Computed values

r2SCAN predicts that the (0001) face of Sr4Ta2O9 [P-3c1] has a valence band maximum below the vacuum level of 2.72 eV.
r2SCAN+rVV10 gives the (10-10) face of Na6BeO4 [P63mc] a valence band maximum below the vacuum level of 2.62 eV.
r2SCAN+rVV10 gives the (001) surface of BiSb3S6 [P21/m] a valence band maximum below the vacuum level of 6.09 eV.
r2SCAN predicts that the (100) face of PbTiO3 [Amm2] has a valence band maximum below the vacuum level of 5.69 eV. Measurements on PbTiO3 (P4mm) find an ionisation energy of 6.9 eV (valence band maximum relative to vacuum).
r2SCAN gives the (001) face of Ba3Fe2O6 [I4/mmm] a valence band maximum below the vacuum level of 3.27 eV.
r2SCAN+rVV10 gives the (001) face of lisiguangite (BiCuPtS3) a valence band maximum below the vacuum level of 5.18 eV.
r2SCAN+rVV10 predicts that the (001) face of AgIn3As2Se2 [P-4m2] has a valence band maximum below the vacuum level of 5.84 eV.
r2SCAN predicts that the (0001) face of SrLa4Si3O13 [P-3] has a valence band maximum below the vacuum level of 5.31 eV.
r2SCAN predicts that the (01-12) face of CdCN2 [R-3m] has a valence band maximum below the vacuum level of 5.01 eV.
r2SCAN predicts that the (110) face of Ho3Cu3Sb4 [I-43d] (remark: 4f levels left out) has a valence band maximum below the vacuum level of 3.50 eV.
r2SCAN gives the (102) face of LiZn2AlSe4 [I-42m] a valence band maximum below the vacuum level of 6.02 eV.
r2SCAN+rVV10 gives the (11-20) surface of Rb4SrI6 [R-3c] a valence band maximum below the vacuum level of 5.78 eV.
r2SCAN predicts that the (02-3) surface of Gd8Al7SiO24 [P-1] has a valence band maximum below the vacuum level of 3.41 eV.
r2SCAN predicts that the (010) surface of CsLiZn3O4 [Cm] has a valence band maximum below the vacuum level of 4.74 eV.
r2SCAN+rVV10 predicts that the (01-12) surface of Tm2(CN2)3 [R-3c] (remark: 4f levels left out) has a valence band maximum below the vacuum level of 6.33 eV.
r2SCAN+rVV10 predicts that the (011) surface of RbAlI3 [P21/c] has a valence band maximum below the vacuum level of 5.39 eV.
r2SCAN gives the (120) face of Zn5SeS4 [I-4] a valence band maximum below the vacuum level of 6.23 eV.
r2SCAN+D4 predicts that the (100) surface of Bi2OSe2 [C2/m] has a valence band maximum below the vacuum level of 5.29 eV.
r2SCAN predicts that the (100) face of LiErW2O8 [P2/c] (remark: 4f levels left out) has a valence band maximum below the vacuum level of 7.50 eV.
r2SCAN+U predicts that the (100) face of Ni2SiO4 spinel has a valence band maximum below the vacuum level of 6.82 eV.
r2SCAN gives the (110) surface of Gd3AlO6 [Cmc21] a valence band maximum below the vacuum level of 5.11 eV.
r2SCAN gives the (111) surface of Ca2GeO4 [Pbam] a valence band maximum below the vacuum level of 4.65 eV.
r2SCAN gives the (010) face of CuCdAlTe3 [Cm] a valence band maximum below the vacuum level of 5.07 eV.
r2SCAN gives the (011) face of Au2SiO3 [P212121] a valence band maximum below the vacuum level of 6.52 eV.
r2SCAN predicts that the (100) face of LiLuCl4 [P2/c] has a valence band maximum below the vacuum level of 8.42 eV.
r2SCAN predicts that the (110) face of hollandite-type MnO2 has a valence band maximum below the vacuum level of 7.42 eV.
r2SCAN gives the (130) face of Bi2MoO6 [Cmce] a valence band maximum below the vacuum level of 6.97 eV.
r2SCAN predicts that the (010) surface of NaCu3O2 [Ibam] has a valence band maximum below the vacuum level of 4.56 eV.
r2SCAN gives the (010) face of CsBiO2 [C2/c] a valence band maximum below the vacuum level of 3.71 eV.
r2SCAN+rVV10 gives the (310) face of Bi2GeO5 [Cmc21] a valence band maximum below the vacuum level of 6.41 eV.
r2SCAN+rVV10 gives the (11-20) face of 10H-SiC [P3m1] a valence band maximum below the vacuum level of 5.62 eV. When SiC (cubic, F-43m) is measured, the ionisation energy is 7 eV (photoemission threshold).
r2SCAN+rVV10 predicts that the (10-14) surface of Mg2SeS [R-3m] has a valence band maximum below the vacuum level of 5.33 eV.